| compound | symmetry | functional | resistivity at 300 K [μΩ cm] | observed |
|---|---|---|---|---|
| PtAg₃ | Pm3̄m | r2SCAN meta-GGA | 3 | - |
| Sc₂RuIr | Fm3̄m | r2SCAN meta-GGA | 4 | - |
| Ti₄Ni₂As₃ | Amm2 | r2SCAN meta-GGA | 99 | - |
| TbCoSi₃ | I4mm | r2SCAN meta-GGA | 22 | - |
| SrGaGe | P6₃/mmc | DFT (PBEsol) | 105 | - |
| Ti₂CAs | P6₃/mmc | r2SCAN meta-GGA | 40 | - |
| CaRhCu | Imma | r2SCAN meta-GGA | 31 | - |
| LiMg₃Pb₂ | Pn3̄m | DFT (PBEsol) | 35 | - |
| ScTi4N5 | C2/m | r2SCAN meta-GGA | 27 | - |
| Ti₂CN | R3̄m | r2SCAN meta-GGA | 13 | - |
| TiNbB₂ | Amm2 | r2SCAN meta-GGA | 14 | - |
| SnAsTe₃ | R3m | DFT (PBEsol) | 41 | - |
| Lu₂Ir₃Si₅ | Ibam | r2SCAN meta-GGA | 96 | - |
| PtTe | R3̄m | r2SCAN meta-GGA | 13 | - |
| ScPd₆In₈ | R3̄ | r2SCAN meta-GGA | 16 | - |
| L21 ScNi₂Ga | - | r2SCAN meta-GGA | 20 | - |
| TiVN | P4/nmm | r2SCAN meta-GGA | 16 | - |
| ZrBi | Cmcm | r2SCAN meta-GGA | 114 | - |
| Na₂Pt₃Al₉ | Cmcm | r2SCAN meta-GGA | 29 | - |
| HfZr5N4 | C2/m | r2SCAN meta-GGA | 54 | - |
| Ni4Sb3Te5 | R3 | r2SCAN meta-GGA | 33 | - |
| rock-salt HfN | Fm3̄m | r2SCAN meta-GGA | 16 | resistivity = 33 μΩ cm (rock-salt, bulk, approximate) |